Computed values

formula; symmetry; system; functional; remark; surface energy [J/m2]
ordered PtSe0.25S0.75; P-4m2, no. 115; (1 0 4) surface plane; r2SCAN+rVV10; may be polar; 1.25
Pt2LuB; P6222, no. 180; (11-22) surface plane; r²SCAN; -; 1.87